Q: What does RPBE ΔSCF on r2SCAN+rVV10 geometries give for a C atom (bonded to 3 H and O; one of 3 alike) of intact adsorbed SiPh(OMe)3 on bare (111)-oriented copper surface (coverage 0.67 × 10¹⁴ cm⁻²) (remark: not checked against measurements)?
A: The core-level C 1s binding-energy shift (relative to C bonded to 3 H and O in gaseous SiPh(OMe)3, after adding the adsorbate-free surface's work function) is -0.82 eV.

Q: What does rev-vdW-DF2 give for an ordered monolayer of the carboxylic acid C12H24O2 (R-COOH → RCOO* + H*, R = undecyl, H* on a surface anion) on bare rutile SnO$_2$(110) (areal density 4.66 nm⁻², 2-molecule supercell) (remark: this kind of calculation missed its lab check; sensitive to the slab's thickness; such tilts were far too large; not every molecule is bonded to the surface; protons moved, so the layer isn't quite the equation's product)?
A: The average cant angle of the tails, measured from the surface normal is 33.5 degrees.

Task: estimate the HISS result for Sc on Hf's site next to a vacancy of O in HfZrO4 (space group Pc) (on the O site with 2 Hf + 1 Zr neighbours at a mean 2.11 Å, net spin 1 μB at charge -2 and 0 μB at charge -3, in a metastable form at charge -2) (remark: the pair isn't bound at some charges; the host also self-traps holes; such values missed their lab check).
Answer: PL FWHM (0 K, hole capture, initial charge -3) 0.43 eV

Task: estimate the r2SCAN with semicore states result for an In atom (bonded to 5 O at 2.07 to 2.29 Å) (the lower in coupling of 2 such) in amorphous In-Ga-Zn oxide (In:Ga:Zn = 5:1:3) (defect-free, quenched sample 6) (remark: such values missed their lab check, which had only other elements; a learned potential made the glass).
Answer: nuclear quadrupole interaction constant C_Q(¹¹⁵In) -230 MHz

Task: estimate the TASK on r2SCAN geometries result for 4H-SiC:Bi (P63mc, 0.781% of Si sites, [Bi] = 3.8×10²⁰ cm⁻³) (neutral impurity under periodic boundary conditions, cubic-like (k) site surrounded by 4 C, site-symmetry group 3m, cell held at the undoped r2SCAN lattice, without spin-orbit coupling) (remark: not checked against measurements; another form is close in energy, and other methods may prefer it).
Answer: mean energy of the minority-spin Bi s level in the conduction band (above the valence band edge) 2.99 eV, bottom of the minority-spin Bi s level in the conduction band (above the valence band edge) 2.72 eV, top of the minority-spin Bi s level in the conduction band (above the valence band edge) 3.14 eV, filling of the minority-spin Bi s level in the conduction band 5 % and share on Bi of the minority-spin Bi s level in the conduction band 28 %

Q: What does transition-state theory on r2SCAN+rVV10 give for one Kr atom in amorphous LaAlO3 (remark: not checked against measurements; a learned potential made the glass; uncertain by an order of magnitude or more; a real film may be far more permeable; in some cells a lower path may be missing, or what the saddle joins is unconfirmed, or the barrier is only a lower bound for its path)?
A: The common logarithm of the infinite-dilution permeability in mol m⁻¹ s⁻¹ Pa⁻¹ at T = 25 °C (median of 5 supercells) is -90.0, the common logarithm of the infinite-dilution permeability in mol m⁻¹ s⁻¹ Pa⁻¹ at T = 200 °C (median of 5 supercells) is -62.1 and the common logarithm of the infinite-dilution permeability in mol m⁻¹ s⁻¹ Pa⁻¹ at T = 400 °C (median of 5 supercells) is -48.0.

Q: What does DD-r2SCAN give for tin at the lanthanum position (Sn$_\text{La}$) in hexagonal lanthanum sesquioxide (space group P-3m1, #164) (net spin moment: 0 μB for charge +1, 1 μB for charge 0, metastable defect configuration for charge 0) (remark: one charge is never the lowest (negative U))?
A: The donor level (+1/0) above E$_v$ is 3.99 eV and the donor ionization energy (+1/0) is 2.04 eV.

Task: estimate the harmonic transition-state theory on optB88-vdW//rev-vdW-DF2 result for the reaction NH* + O* → OH* + N* on Al/Cu-terminated θ-CuAl2(101) (remark: the same calculation in rev-vdW-DF2 missed its lab check on barriers; the surface itself rearranges; a lower minimum than the products' lies just after the saddle).
Answer: lg(k$_{rev}$/s⁻¹) at 300 °C, site-normalised, unit coverages 6.9